Calculated properties

formula	system	theory	remark	result
bare TiN(100)	reaction TiBr4 → TiBr3* + Br* at a full inhibitor layer of butanethiol (bound by BuSH → C4H9S* + ½ H2; 5.6 per nm²), less one molecule per cell,, 1.78 nm² cell, gas at 10 Pa	transition-state theory on optB88-vdW//r2SCAN+rVV10	not checked against measurements; an unconfirmed saddle; other bonds change too; the inhibitors move aside, over an unknown barrier; the reference layer relaxed to a lower form; with estimated vibrations	base-10 logarithm of the reverse rate coefficient in s⁻¹ at 400 °C 4.5
clean Cu(111)	reaction HfCp(NMe2)3 → C11H22HfN3* + H* (by C-H scission; HfCp(NMe2)3 = (cyclopentadienyl)tris(dimethylamido)hafnium) at a full inhibitor layer of isopropanol (bound by iPrOH → C3H7O* + ½ H2; 3.4 per nm²), 1.48 nm² supercell, gas pressure 10 Pa	transition-state theory on rev-vdW-DF2//r2SCAN+rVV10	not checked against measurements; a product has no bond to the surface, and might desorb; the inhibitors move aside, over an unknown barrier; with estimated vibrations	base-10 logarithm of the reverse rate coefficient in s⁻¹ at 250 °C 11.4
a-HfO2 (6.7 OH/nm²)	reaction Hf(NEtMe)4 → HfC12H32N4(H)* (in which the surface's O-H bond parts, with what it took from the surface in brackets; Hf(NEtMe)4 = tetrakis(ethylmethylamido)hafnium) at a full inhibitor layer of bis(dimethylamino)dimethylsilane (bound by SiMe2(NMe2)2 + H* → SiC4H12N* + C2H7N; 1.7 per nm²), 1.19 nm² supercell, gas pressure 10 Pa	transition-state theory on r2SCAN+rVV10	not checked against measurements; a product has no bond to the surface, and might desorb; one patch of a glass that a learned potential made; with estimated vibrations	base-10 logarithm of the reverse rate coefficient in s⁻¹ at 250 °C 11.8
clean Ru(0001)	reaction [C4H10O3Si]H* + Hf(NMe2)4 → [C4H10O3Si]Hf(NMe2)3* + HNMe2 (Hf(NMe2)4 = tetrakis(dimethylamido)hafnium) at a full inhibitor layer of butyltrihydroxysilane (bound by Si(nBu)(OH)3 → SiC4H11O3* + ½ H2; 5.1 per nm²), less one molecule per cell,, 1.57 nm² supercell, gas pressure 10 Pa	transition-state theory on rev-vdW-DF2//r2SCAN+rVV10	not checked against measurements; a product has no bond to the surface, and might desorb; the reference layer relaxed to a lower form; with estimated vibrations	base-10 logarithm of the reverse rate coefficient in s⁻¹ at 250 °C 4.9
W(110) with a (2×1) overlayer of 0.5 ML O in threefold hollow sites	reaction Hf(NMe2)4 → C8H23HfN4* + H* (by C-H scission, on the surface's metal atoms; Hf(NMe2)4 = tetrakis(dimethylamido)hafnium) at a full inhibitor layer of aniline (bound by aniline → C6H6N* + ½ H2; 3.5 per nm²), 1.70 nm² supercell, gas pressure 10 Pa	transition-state theory on rev-vdW-DF2//r2SCAN+rVV10	not checked against measurements; a product has no bond to the surface, and might desorb; with estimated vibrations	base-10 logarithm of the reverse rate coefficient in s⁻¹ at 250 °C 2.0